Calculated properties

Formula	Symmetry	Theory	Calculated bandgap energy [eV]
AlGaSe$_{3}$	Cc, #9	DD-RSH-CAM with spin-orbit coupling	2.92